DFT-r2SCAN predicts that the trigonal SrSiTeO₆(21̄1̄2) surface in #149 has a γ_surf of 1.03 J/m².
DFT-r2SCAN predicts that the tetragonal AlY₅Te₄(110) surface in #87 has a γ_surf of 0.60 J/m².
DFT-r2SCAN gives the α-W₂La₂O₉(001) surface a γ_surf of 0.62 J/m².
DFT-r2SCAN gives the hexagonal AlTa₃B₈(0001) surface in #191 a γ_surf of 1.13 J/m².
DFT-r2SCAN predicts that the (331) surface of Co2FeGa in Fm-3m has a γ_surf of 2.45 J/m².
DFT-r2SCAN gives the tetragonal Zn₄OsSc₅(110) surface in #123 a γ_surf of 1.60 J/m².
DFT-r2SCAN predicts that the (321) surface of Nb2Si in I4/mcm has a γ_surf of 2.68 J/m².
r2SCAN+rVV10 predicts that the orthorhombic ZnHg₂Te₂S(110) surface in #36 has a γ_surf of 0.29 J/m².
DFT-r2SCAN gives the trigonal PbBPO₅(213̄0) surface in #152 a γ_surf of 0.61 J/m².
DFT-r2SCAN predicts that the inverse spinel SnZn₂O₄(211) surface in #74 has a γ_surf of 1.25 J/m².
DFT-r2SCAN predicts that the tetragonal Al₃AgSb₂Te₂(001) surface in #115 (remark: may be polar) has a γ_surf of 0.79 J/m².
DFT-r2SCAN gives the cubic ZnBa₂TeO₆(110) surface in #225 a γ_surf of 1.07 J/m².
DFT-r2SCAN gives the (31-1) surface of Zn2Sn2SbP3 in C2 (remark: may be polar) a γ_surf of 0.73 J/m².
DFT-r2SCAN gives the (321) surface of Hf4NiAs in I422 (no spin) a γ_surf of 2.07 J/m².
DFT-r2SCAN predicts that the orthorhombic NiTiSi(201) surface in #62 (spin-restricted) has a γ_surf of 2.62 J/m².
DFT-r2SCAN predicts that the monoclinic NbZrO₄(001) surface in #12 has a γ_surf of 0.85 J/m².